Calculated properties

| Compound | System | Theory | Remark | Result |
|---|---|---|---|---|
| transition structure for the gas-phase conversion of CH3CH2OH and Si(OCH3)(OSiH3)3 into CH3OH and Si(OSiH3)3(OCH2CH3) | singlet path; second reactant: a molecular model of a methoxy group; surface modeled: silica | ωB97X-D3(BJ) | - | Si-O distance (forming bond) 1.79 angstrom; BO_Mayer(Si–O) of the forming bond 0.81 |
| second transition state in the aqueous cleavage of the Si-O bond of SiF3-OSiH3 (a cluster model of SiO2) by water (helped by ethylenediamine) | 3 further explicit waters, etchant at 1 mol/L, associative path; at this point: Si-O forms and H transfer | B3LYP-D4/C-PCM | - | Si–O distance to the leaving group 1.723 angstrom; imag. freq. (abs. value) 89 cm⁻¹; Si-O distance (forming bond) 2.926 angstrom; angle θ between the incipient bond and the bond to the leaving group (LG) 89 ° |
| third transition state in the aqueous cleavage of the Si-O bond of Si(OH)F2-OSiH3 (a cluster model of SiO2) by F⁻ | 3 further explicit waters, etchant at 1 mol/L, associative path; at this point: 2 H transfers | B3LYP-D4/C-PCM | - | Si–O distance to the leaving group 1.852 angstrom; imag. freq. (abs. value) 540 cm⁻¹ |
| third transition state in the aqueous cleavage of the Si-O bond of Si(OH)2F-OSiH3 (a cluster model of SiO2) by HF with H3PO4 | 3 further explicit waters, etchant at 1 mol/L, its parts already together, associative path; at this point: Si-O breaks | B3LYP-D4/C-PCM | - | Si–O distance to the leaving group 2.560 angstrom; imag. freq. (abs. value) 49 cm⁻¹ |
| aqueous-phase Si(OSiH3)3-OSiH3 | prior to attack on the bond marked by the dash | B3LYP-D4/C-PCM | - | Si–O distance to the leaving group 1.620 angstrom |
| first intermediate in the aqueous cleavage of the Si-O bond of SiF3-OSi(OH)3 (a cluster model of SiO2) by F⁻ | 3 further explicit waters, etchant at 1 mol/L, associative path; at this point: adduct | B3LYP-D4/C-PCM | - | Si–O distance to the leaving group 1.645 angstrom |
| third saddle point along the reaction path for Si–O bond rupture by H3PO4 in water-solvated Si(OH)F2-OSiH3 (cluster model for SiO2) | 3 further explicit waters, etchant at 1 mol/L, associative path; at this point: Si-O breaks | B3LYP-D4/C-PCM | - | Si–O distance to the leaving group 2.300 angstrom; imag. freq. (abs. value) 159 cm⁻¹ |
| transition state for Si(OCH3)3(CH2CH2CH3) + cyclo[OSiH2OSiH2] → Si(OCH3)2(CH2CH2CH3)(OSiH2OSiH2OCH3) in the gas phase | singlet path; second reactant: a molecular model of a siloxane ring of two Si; surface modeled: silica | ωB97X-D3(BJ) | - | Si-O distance (shorter breaking bond) 1.78 Å; Si-O Mayer bond order (shorter breaking bond) 0.72; Si-O distance (longer breaking bond) 1.84 Å; Si-O Mayer bond order (longer breaking bond) 0.69; Si-O distance (shorter forming bond) 1.84 Å; Si-O Mayer bond order (shorter forming bond) 0.63 |
| the third intermediate in the aqueous cleavage of the Si-O bond of Si(OSiH3)2(OH)-OSiH3 (a cluster model of SiO2) by NH2O⁻ | 3 further explicit waters, etchant at 1 mol/L, associative path; at this point: adduct | B3LYP-D4/C-PCM | - | Si–O distance to the leaving group 1.755 angstrom |
| first intermediate in the aqueous cleavage of the Si-O bond of Si(OSiH3)3-OH (a cluster model of SiO2) by NH2OH (by its O) | 3 further explicit waters, etchant at 1 mol/L, associative path; at this point: adduct | B3LYP-D4/C-PCM | - | Si–O distance to the leaving group 1.669 angstrom |
| fourth transition state in the aqueous cleavage of the Si-O bond of SiF3-OSiH3 (a cluster model of SiO2) by water (helped by F⁻) | 3 further explicit waters, etchant at 1 mol/L, associative path; at this point: Si-F breaks and H transfer | B3LYP-D4/C-PCM | - | Si–O distance to the leaving group 1.688 angstrom; imag. freq. (abs. value) 196 cm⁻¹ |
| third intermediate in the aqueous cleavage of the Si-O bond of Si(CH2Cl)(OH)2-OSiH3 (a cluster model of a low-k film or a silane's monolayer) by HF with H3O⁺ | 3 further explicit waters, etchant at 1 mol/L, its parts already together, associative path; at this point: adduct | B3LYP-D4/C-PCM | - | Si–O distance to the leaving group 1.974 angstrom; new-bond length d(Si–F) 1.686 angstrom; angle between the newly bound group and the leaving group at the reaction center 175 ° |
| first intermediate in the aqueous cleavage of the Si-O bond of Si(OH)2F-OSi(OH)3 (a cluster model of SiO2) by water (helped by H2PO4⁻) | 3 further explicit waters, etchant at 1 mol/L, associative path; at this point: adduct | B3LYP-D4/C-PCM | - | Si–O distance to the leaving group 1.654 angstrom |
| the first intermediate in the aqueous cleavage of the Si-O bond of Si(OSiH3)F2-OSiH3 (a cluster model of SiO2) by H3PO4 | 3 further explicit waters, etchant at 1 mol/L, associative path; at this point: adduct | B3LYP-D4/C-PCM | - | Si–O distance to the leaving group 1.675 angstrom |
| aqueous Si((CH2)3NH2)(OH)2-OSiH3 | prior to attack on the bond marked by the dash | B3LYP-D4/C-PCM | - | Si–O distance to the leaving group 1.643 angstrom |
| intermediate in the aqueous cleavage of the Si-O bond of Si(OH)3-OSiH3 (a cluster model of SiO2) by OH⁻ with N(CH3)4⁺ | 3 further explicit waters, etchant at 1 mol/L, its parts already together, associative path; at this point: adduct | B3LYP-D4/C-PCM | - | Si–O distance to the leaving group 1.770 angstrom |
| the first intermediate in the aqueous cleavage of the Si-O bond of Si(OH)3-OSi(OH)3 (a cluster model of SiO2) by HF with acetic acid | 3 further explicit waters, etchant at 1 mol/L, its parts already together, associative path; at this point: adduct | B3LYP-D4/C-PCM | - | Si–O distance to the leaving group 1.721 angstrom; new-bond length d(Si–F) 1.742 angstrom; angle between the newly bound group and the leaving group at the reaction center 177 ° |
| 2nd TS for Si-O cleavage with HF2⁻(aq) as the etching species and the Si(OSiH3)(OH)2-OSiH3 cluster standing in for SiO2 | 3 further explicit waters, etchant at 1 mol/L, associative path; at this point: H transfer | B3LYP-D4/C-PCM | the vibrations don't confirm a saddle | Si–O distance to the leaving group 1.849 angstrom; imag. freq. (abs. value) 23 cm⁻¹ |
| intermediate 2 of the SiF3-OSi(OH)2F + OH⁻ reaction in water (Si–O scission, cluster model of SiO2) | 3 further explicit waters, etchant at 1 mol/L, associative path; at this point: adduct | B3LYP-D4/C-PCM | - | Si–O distance to the leaving group 1.659 angstrom |
| third transition state in the aqueous cleavage of the Si-O bond of Si(CH3)(OH)2-OSiH3 (a cluster model of a low-k organosilicate) by water (helped by H2SO4) | 3 further explicit waters, etchant at 1 mol/L, its parts already together, associative path; at this point: Si-O breaks and H transfer | B3LYP-D4/C-PCM | - | Si–O distance to the leaving group 2.297 angstrom; imag. freq. (abs. value) 142 cm⁻¹ |
| aqueous-phase Si(CH2Cl)(OH)2-OSiH3 | prior to attack on the bond marked by the dash | B3LYP-D4/C-PCM | - | Si–O distance to the leaving group 1.624 angstrom |
| 2nd intermediate of Si-O scission in SiO2 wet etching (etchant HF, water solvent, cluster model SiF3-OSi(OSiH3)3) | 3 further explicit waters, etchant at 1 mol/L, associative path; at this point: adduct | B3LYP-D4/C-PCM | - | Si–O distance to the leaving group 1.795 angstrom |
| the fourth transition state in the aqueous cleavage of the Si-O bond of SiF3-OGe(OH)3 (a cluster model of SiGe's oxide) by HF with H3O⁺ | 3 further explicit waters, etchant at 1 mol/L, its parts already together, associative path; at this point: Si-O breaks | B3LYP-D4/C-PCM | - | Si–O distance to the leaving group 3.004 angstrom; imag. freq. (abs. value) 63 cm⁻¹ |
| first transition state in the aqueous cleavage of the Si-O bond of SiH2(OH)-OSiH3 (a cluster model of hydrogen silsesquioxane) by HF2⁻ | 3 further explicit waters, etchant at 1 mol/L, associative path; at this point: Si-F forms | B3LYP-D4/C-PCM | - | Si–O distance to the leaving group 1.686 angstrom; imag. freq. (abs. value) 74 cm⁻¹; Si-F distance (forming bond) 2.341 angstrom; angle θ between the incipient bond and the bond to the leaving group (LG) 178 ° |